reaction Ru(PhEt)(chd)* → Ru(cyclo[CH2CHCHCHCHCH])(PhEt)* + H* on Ru(0001) precovered with 1.3 PhEt per nm², 1.59 nm² cell, PhEt: ethylbenzene, chd: 1,3-cyclohexadiene by harmonic transition-state theory on optB88-vdW//rev-vdW-DF2 (remark: the same calculation in rev-vdW-DF2 missed its lab check on clean surfaces' barriers; any barrier to entering the layer is left out; may be too fast, as any rise to the separated fragments isn't counted) → log10 of the reaction probability per collision from the gas (300 °C, if the layer doesn't block it) 0.0
Al(CH3)3* dissociation into Al(CH3)2* and CH3* on F-precovered Mo(110) (10.7 F/nm²), surface cell area 1.12 nm² by harmonic transition-state theory on optB88-vdW//rev-vdW-DF2 (remark: the same calculation in rev-vdW-DF2 missed its lab check on clean surfaces' barriers; the layer has a lower arrangement that the search missed; the saddle has no imaginary mode on a rigid slab; the layer rearranges into a higher form than its reference, and a lower one may exist; may be too fast, as any rise to the separated fragments isn't counted) → log10 of the reaction probability per collision from the gas (300 °C, if the layer doesn't block it) 0.0
reaction Ir(acac)(CO)2* → Ir(CO)2* + acac* on Ir(111) precovered with 2.5 acac per nm², 1.61 nm² cell, acac: acetylacetonate by harmonic transition-state theory on RPBE//rev-vdW-DF2 (remark: DFT didn't follow the whole path; may be too fast, as any rise to the separated fragments isn't counted) → log10 of the reaction probability per collision from the gas (300 °C, if the layer doesn't block it) -39.9
O2* → 2 O* on acac-precovered Rh(111) (1.9 acac/nm²), 1.57 nm² cell, acac: acetylacetonate by harmonic transition-state theory on r2SCAN+rVV10//rev-vdW-DF2 (remark: the same calculation in rev-vdW-DF2 missed its lab check on clean surfaces' barriers; any barrier to entering the layer is left out; the slab's lower magnetic state isn't used) → log10 of the reaction probability per collision from the gas (300 °C, if the layer doesn't block it) 0.0
H2O(a) → OH(a) + H(a) on Si-terminated t-MoSi2(112) predosed to a coverage of 7.3 O atoms/nm², surface cell area 1.24 nm² by harmonic transition-state theory on rev-vdW-DF2 (remark: this method missed its lab check on clean surfaces' barriers; the layer has a lower arrangement that the search missed; the barrier may be too high, as the path starts above the reactants' lowest state; the surface itself rearranges; counts from the reactant's rearranged layer; the top may be too high, as its layer is in a higher form than the reactant's; may include a further rebuilding of the surface; any barrier to entering the layer is left out) → log10 of the reaction probability per collision from the gas (300 °C, if the layer doesn't block it) -3.3
reaction HCl* → Cl* + H* on Al-terminated θ-CuAl2(001) precovered with 5.5 Cl per nm², surface cell area 1.46 nm² by harmonic transition-state theory on r2SCAN+rVV10//rev-vdW-DF2 (remark: the same calculation in rev-vdW-DF2 missed its lab check on clean surfaces' barriers; any barrier to entering the layer is left out) → log10 of the reaction probability per collision from the gas (300 °C, if the layer doesn't block it) -4.1
dissociation of adsorbed AlHI2 into adsorbed AlHI and I on the Al/Ir-terminated IrAl(110) surface by harmonic transition-state theory on rev-vdW-DF2 (remark: this method missed its lab check on barriers; the barrier may be too low, as DFT didn't follow the whole path) → log10 of the reaction probability per collision from the gas (300 °C) 0.0
cyclo[CH(SiI3)CHCHCHCH](ad) → C5H5(ad) + SiI3(ad) step on the Si termination of C49-TiSi2(021) (unit cell with a < c < b) by harmonic transition-state theory on RPBE//rev-vdW-DF2 → log10 of the reaction probability per collision from the gas (300 °C) -17.8